Calculated properties

At the r2SCAN+rVV10 level, monoclinic CoTe₃ (#14) shows a total magnetic moment per atom of 0.10 Bohr magnetons per atom.
At the r2SCAN level, rhombohedral CaO₂Y (#166) shows a total magnetic moment per atom of 0.00 Bohr magnetons per atom.